Simulation summary

Compound, Symmetry, Case, Functional, Remark, Average band velocity magnitude at EF [10⁵ m/s]
Ta2ZnSn, Pmmm, +0.8% biaxial strain in the (001) plane, DFT-PBE, doubtful, 4.366